Simulation summary

DFT-PBE gives C15 Laves phase BaRh2 a formation energy of -0.1 eV/atom.